Computed values

formula; case; theory; remark; average segregation energy per antisite atom relative to a substitutional site in bulk TiSi2 (negative if bound) [eV]
Si substituting for Ti at the asymmetric 82° grain boundary (-1 3 -2)/(-1 0 1) in C54 TiSi2; lowest arrangement found, 2.48 antisite atoms per nm², with a the shortest axis and c the longest; GGA-PBEsol; not checked against measurements; -1.86